* cubic Rb$_2$HfTeO$_6$ (Fm-3m): DFT-r2SCAN average atomic basin volume of rubidium from Bader analysis 18.9 Å³, average atomic basin volume of hafnium from Bader analysis 10.2 Å³, average atomic basin volume of tellurium from Bader analysis 8.5 Å³, average atomic basin volume of oxygen from Bader analysis 12.8 Å³
* Na3PdBr6 (R-3): r2SCAN+rVV10 Pd 4d orbital occupancy per atom 8.6, centroid of the occupied Pd 4d PDOS (E$_F$ = 0) -3.38 eV, Br 4p orbital occupancy per atom 5.5, centroid of the occupied Br 4p PDOS (E$_F$ = 0) -2.51 eV
* triclinic Ni$_3$Mn$_2$W(PO$_4$)$_6$ (P1): r2SCAN+U average Bader charge of Ni 1.51 e, average Bader charge of Mn 1.77 e, average Bader charge of W 3.29 e, average Bader charge of P 3.88 e, average Bader charge of O -1.45 e
* rhombohedral Ca$_4$Ag$_2$Ga (R-3m): DFT-r2SCAN absorptive part of the interband relative permittivity at 3 eV 4.8, absorptive part of the interband relative permittivity at 5 eV 3.3
* monoclinic MnGa$_2$AlS$_6$ (C2/c): DFT-r2SCAN average atomic basin volume of manganese from Bader analysis 10.3 Å³, average atomic basin volume of gallium from Bader analysis 12.4 Å³, average atomic basin volume of aluminum from Bader analysis 4.6 Å³, average atomic basin volume of sulfur from Bader analysis 25.3 Å³
* monoclinic BaLa$_4$S$_5$ (C2/m): r2SCAN+rVV10 free-carrier plasma frequency 4.17 eV, rms band velocity at the Fermi level 6.09 ×10⁵ m/s, ρ·λ 17.7 ×10⁻¹⁶ Ω m², lowest plasma frequency ω$_p$ 3.63 eV, maximum plasma frequency 4.56 eV, resistivity–mean free path product along the best axis 15.5 ×10⁻¹⁶ Ω m²
* triclinic C$_{23}$H$_{32}$O$_6$ (P1): r2SCAN+rVV10 nearest-neighbour bond length d(H–O) 0.97 Å, nearest-neighbour bond length d(C–H) 1.08 Å, nearest-neighbour bond length d(C–O) 1.22 Å, NN C–C separation 1.35 Å
* monoclinic Mg$_2$Ag$_5$Ga$_2$ (C2/c): DFT-r2SCAN Ag 4d orbital occupancy per atom 9.8, centroid of the occupied Ag 4d PDOS (E$_F$ = 0) -5.27 eV, Ga 4s orbital occupancy per atom 1.5, centroid of the occupied Ga 4s PDOS (E$_F$ = 0) -6.44 eV, Ga 4p orbital occupancy per atom 2.9, centroid of the occupied Ga 4p PDOS (E$_F$ = 0) -3.21 eV
* TiV3Ru4 (Pmmm): DFT-r2SCAN T$_{Curie}$ 324 K, mean-field transition temperature T$_{MF}$ 379 K, θ$_{CW}$ 378 K, energy span of the magnon dispersion 517 meV
* Au8Ga (I4/mmm): DFT-r2SCAN formation energy -0.02 eV per atom
* K2TlGaI4 (P2/m): r2SCAN+SOC hole-band spin splitting 0.00 meV, spin-splitting parameter α of the valence band 0.00 eV Å, spin-splitting energy ΔE (CB) 0.00 meV, conduction-band spin-splitting constant α 0.00 eV Å
* tetragonal La$_2$CoInSn (P4/mmm): DFT-r2SCAN net magnetization 0.00 μ_B/atom
* hexagonal SrCu$_2$In$_3$ (P6/mmm): DFT-r2SCAN Sr 4d projected DOS at the Fermi level (states/eV per Sr atom) 0.36, Cu 3d projected DOS at the Fermi level (states/eV per Cu atom) 0.079, In 5s projected DOS at the Fermi level (states/eV per In atom) 0.058, In 5p projected DOS at the Fermi level (states/eV per In atom) 0.32
* hexagonal CoGe (P6$_3$/mmc): DFT-r2SCAN real part of the dielectric function at 633 nm -2.8, optical dielectric constant (imaginary part, 633 nm) 10
* IrPt2Zn4 (Cmmm): DFT-r2SCAN free-carrier plasma frequency 4.63 eV, rms band velocity at the Fermi level 6.67 ×10⁵ m/s, ρ·λ 16.4 ×10⁻¹⁶ Ω m², lowest plasma frequency ω$_p$ 3.53 eV, maximum plasma frequency 5.18 eV, resistivity–mean free path product along the best axis 13.0 ×10⁻¹⁶ Ω m²
* monoclinic Ca$_2$CrTiO$_6$ (P2$_1$/c): r2SCAN+U average atomic basin volume of calcium from Bader analysis 11.1 Å³, average atomic basin volume of chromium from Bader analysis 6.7 Å³, average atomic basin volume of titanium from Bader analysis 6.7 Å³, average atomic basin volume of oxygen from Bader analysis 12.1 Å³